Calculated properties

I substituting for S (IS) in S2SnTa in P63/mmc (1 out of 16) was studied in PBE (remark: doubtful), where its N(E) within ~0.4 eV of E_F equals 0.280 states/eV per atom. Ru2IrCo in P3m1 was studied in r2SCAN, where its N(E) within ~0.4 eV of E_F equals 0.906 states/eV per atom, its spin polarisation of the electronic states near the Fermi level equals -13.52 % and its largest local spin magnetic moment μ_spin equals 2.100 Bohr magnetons.